Calculated properties

* CoPdSi₂ (cobalt palladium silicide) [P4mm, #99]: PBEsol (remark: doubtful) density of states within about 0.2 eV of the Fermi level 0.477 states/eV per atom
* CdHgSbF [P6̄m2, #187], in the CdHgAsF lattice: revTPSS density of states within about 0.2 eV of the Fermi level 0.143 states/eV per atom
* SnN [Fm-3m]: r²SCAN density of states within about 0.2 eV of the Fermi level 0.420 states/eV per atom, mean Fermi velocity 8.404 10⁵ m/s, shear modulus (Hill average) 53.57 GPa, Young's modulus (Hill average) 143.4 GPa, elastic constant C11 206.4 GPa, elastic constant C12 119.2 GPa
* Si₂GeSn [P6̄m2, #187], +2.4% (0001) biaxial strain, out-of-plane dimension fixed: optB88-vdW density of states within about 0.2 eV of the Fermi level 0.112 states/eV per atom
* MoCrC₂ (molybdenum chromium carbide) [P6₃/mmc, #194], -3% (0001) biaxial strain: r²SCAN (remark: doubtful: the average over energy may be far from the value at the Fermi level itself, and can even change the other way) density of states within about 0.2 eV of the Fermi level 0.294 states/eV per atom
* ZrHfCN [Cm, #8]: r²SCAN density of states within about 0.2 eV of the Fermi level 0.224 states/eV per atom
* TiTaN (titanium tantalum nitride) [Cmmm, #65]: r²SCAN density of states within about 0.2 eV of the Fermi level 0.524 states/eV per atom
* TeSe₃ [P4/mmm, #123], ε_[001] = +0.8%, uniaxial: r²SCAN density of states within about 0.2 eV of the Fermi level 0.510 states/eV per atom, mean Fermi velocity 12.43 10⁵ m/s, uniaxial stress, positive in tension 0.665 GPa